Within PBEsol on HSE06 geometries, the yttrium–silicon complex (Y_Zr–Si_Zr) in monoclinic ZrO2 (charge 0, spin 1/2, about C1 symmetry, nucleus: Zr with 7 O at 2.05 to 2.22 Å, 2.19 Å from the atom with the most spin) (remark: a lower, rearranged state exists; the isotropic part is numerically unsure by about 3 MHz; the isotropic part lacks core polarization) is found to have a ⁹¹Zr Fermi contact term A_iso of 11.4 MHz.